ordered In0.5Al1.5O3 in R3 (+1% biaxial strain in the (0001) plane) was studied in GGA-PBEsol, where its volume equals 9.6 Å3/atom.

CuCo5S8 in F-43m (-0.5% biaxial strain in the (111) plane) was studied in GGA-PBEsol, where its unit-cell parameter a equals 9.220 Å, its D_calc equals 5.209 g/cm³, its mean nearest-neighbour distance equals 2.165 Å, its minimum first-shell coordination distance d_min of Cu equals 2.193 Å, its distance from Cu to its farthest first-shell neighbor equals 2.195 Å and its strain perpendicular to the (111) plane equals 0.578 %.

Within GGA-PBE, PtAg2Cu3 in P4mm is found to have an electronic DOS g(E_F) of 0.299 states/eV per atom.

Na3LiZn2S4 in Imm2 (+2.4% uniaxial strain along [100]) was studied in HSE06@PBE, where its computed minimum direct energy gap equals 2.554 eV.

Within PET-OMat-S (machine-learned potential), AuSrH3 in Pm-3m is found to have a wavenumber of the lowest-lying optical phonon at the Brillouin zone centre (negative if imaginary) of 82.23 cm^-1.

Within PET-OMat-S (machine-learned potential), Fe3NiN in Pm-3m is found to have a volume of 10.7 Å3/atom.

Within MACE-MPA-0 (machine-learned potential), SrCaHf2O6 in P4/mmm is found to have an E_form of -3.46 eV per atom.

Within GGA-PBEsol, ordered HgSe0.5Te0.5 in P4/mmm is found to have a density of states within about 0.2 eV of the Fermi energy of 0.531 states/eV per atom and an average Fermi velocity of 7.061 10⁵ m/s.

NaMoS3 in Pm-3m (at 6 GPa) was studied in MACE-MPA-0 (machine-learned potential), where its volume equals 19.8 Å3/atom.

An isolated sheet of ordered Ge0.25Sn0.75O was studied in GGA-PBE (remark: doubtful: it includes the strain energy of another functional's geometry), where its E_form equals -1.17 eV per atom.

Within LAK, InBSb2 in R3m is found to have a computed VBM–CBM gap of 0.00 eV.

Within DFT-LDA, Zn5Ge3O8 in Cm (at 1 GPa) (remark: doubtful) is found to have a direction-averaged hole mass m_h (harmonic mean) of 1.553 mₑ.